Formula, Case, Functional, Remark, Result
"oxidative attack of aqueous H2O2, accompanied by the H3O⁺ ion, on the Ga–P bond of the Ga(OH)2(H2O)-PH2 cluster representing GaP", "microsolvated by 3 additional waters, 1 M etchant with its components preassociated, oxidation via a stepwise route", ωB97M-V/SMD//B3LYP-D4, "this method missed its lab check; probably too high, as this functional overestimates saddles with a long O-O bond; includes the metal's uptake of water; the metal may hold too few waters", "free-energy level of the third transition state relative to the separated reactants, P-O bond making with Ga-P and O-O scission and H transfer, 25 °C 66.9 kJ mol⁻¹"
Si–Si bond cleavage by water in the Si cluster model Si(SiH3)F2-SiH3 in the aqueous phase, "6 additional explicit water molecules, pure water, associative mechanism", ωB97M-V/C-PCM//B3LYP-D4, "this method missed its lab check; in ωB97M-V/SMD it lies below a neighboring minimum, so is no barrier from that side", "relative free energy of TS3 (2 H transfers, 25 °C, isolated reactants = 0) 71.2 kJ mol⁻¹"
the aqueous cleavage of the Si-H bond of Si(SiH3)F2-H (a cluster model of silicon) by OH⁻ with N(CH3)4⁺, "3 further explicit waters, etchant at 1 mol/L, its parts already together, associative path", ωB97M-V/C-PCM//B3LYP-D4, "this method missed its lab check; in ωB97M-V/SMD it lies below a neighboring minimum, so is no barrier from that side", "relative free energy of TS3 (2 H transfers, 25 °C, isolated reactants = 0) -8.4 kJ mol⁻¹"
"aqueous Zr-O scission with H2O2 as the etching species (no O-O cleavage, ZrF3-OZr(OH)3 cluster for ZrO2)", "3 additional explicit water molecules, 1 M etchant, pathway in which the metal first binds the incoming group", ωB97M-V/SMD//B3LYP-D4, "this method missed its lab check; in ωB97M-V/SMD it lies below a neighboring minimum, so is no barrier from that side; includes the metal's uptake of water; the metal may hold too few waters; forms with a further bridge, which can be much lower, were left out", "G(TS3, H transfer) − G(isolated reactants) at 25 °C -113.7 kJ mol⁻¹"
the aqueous cleavage of the Si-N bond of SiF3-N(CH3)SiH3 (a cluster model of SiCN) by HF with H3O⁺, "3 further explicit waters, etchant at 1 mol/L, its parts already together, associative path", r²SCAN-D4/SMD//B3LYP-D4, "this method missed its lab check; no saddle was found, so a constrained structure stands in for it", Gibbs free energy change from the isolated reactants to transition state 3 (silicon–nitrogen bond scission) at 25 °C 7.7 kJ mol⁻¹
the aqueous cleavage of the Si-O bond of Si(CH3)F2-OSiH3 (a cluster model of a low-k organosilicate) by H3PO4, "3 further explicit waters, etchant at 1 mol/L, associative path", ωB97M-V/SMD//B3LYP-D4, "this method missed its lab check; in ωB97M-V/SMD it lies below a neighboring minimum, so is no barrier from that side", Gibbs free energy change from the isolated reactants to transition state 3 (silicon–oxygen bond scission) at 25 °C 59.9 kJ mol⁻¹